With HISS, we obtain for the C interstitial near the SiO2/4H-SiC(1-100) interface (1.0 Å inward from interface 1 in amorphous SiO2, bonded to 1 C + 1 O at q = +2 and to 1 O at q = -2) (remark: one site in one model; includes a wider rearrangement of the stack; its rebonding leaves an atom further out short of a bond; the same calculation in HSE06 missed its lab check) a transition level above valence band of 4H-SiC (+1/0) of 1.95 eV and a transition level above valence band of 4H-SiC (0/-1) of 3.05 eV.